{"compound": "substitutional N on the O site in amorphous In-Zn-O (In:Zn = 1:3)", "system": "O site, d(O–In) = 2.08, 2.11, 2.35 Å and d(O–Zn) = 2.15 Å in the defect-free cell", "method": "HSE06", "remark": "a learned potential made the glass; not checked against measurements, and a related check on crystals missed; a single hole may be bound too weakly; one site in one model", "effective correlation energy U [eV]": -0.78}
{"compound": "Si-site C near the boundary between SiO2 and polar-face 4H-SiC", "system": "1.4 Å beneath the SiO2-covered (000-1) C face of 4H-SiC, interface 2, site coordinated to 4 C", "method": "r2SCAN", "remark": "one site in one model; includes a wider rearrangement of the stack; the same calculation in HSE06 missed its lab check", "effective correlation energy U_eff at charge state +1 [eV]": -0.95, "effective correlation energy U_eff at charge state -1 [eV]": -0.11}